[harmonic transition-state theory on optB88-vdW//rev-vdW-DF2] CH₃OH + I → CH₃O + HI reaction with all species adsorbed on Mo(321) (remark: the same calculation in rev-vdW-DF2 missed its lab check on barriers): log10(kf/s⁻¹) at 200 °C, per site at unit coverages = 4.8, log10(kf/s⁻¹) at 300 °C, per site at unit coverages = 6.1, log10(kf/s⁻¹) at 400 °C, per site at unit coverages = 7.0, common logarithm of the rate constant of the back reaction in s⁻¹ per site, at 300 °C and unit coverages = 10.9
[harmonic transition-state theory on rev-vdW-DF2] decomposition step of surface-bound cyclic CH(CH₂CH₃)CH₂CH₂CH₂CH₂ to cyclic C(CH₂CH₃)CH₂CH₂CH₂CH₂ plus adsorbed H on Ru(101̄1) (remark: this method missed its lab check on barriers): log₁₀ of the forward rate constant kf (s⁻¹) at 200 °C = 7.6, log₁₀ of the forward rate constant kf (s⁻¹) at 300 °C = 8.4, log₁₀ of the forward rate constant kf (s⁻¹) at 400 °C = 8.9, common logarithm of the rate constant of the back reaction in s⁻¹ per site, at 300 °C and unit coverages = 6.6, log10 of the reactive sticking coefficient at 300 °C = -0.4